Crystal & System & Theory & Remark & ⁶⁷Zn quadrupolar coupling constant C_Q [MHz] \\
\hline
amorphous phase of InGaZnO4 (3 K/ps quench) & Zn atom (bonded to 5 O; to 4 O without the defect; 2.53 Å from the defect) at interstitial H (charge +1; as a hydroxyl; nearest metals Zn at 2.4 Å, Zn at 2.5 Å, In at 2.6 Å, In at 2.8 Å and Ga at 3.3 Å) & LAK on r²SCAN geometries & such values missed their lab check; a learned potential made the glass; the sign means little, as η is near 1 & -5.2 \\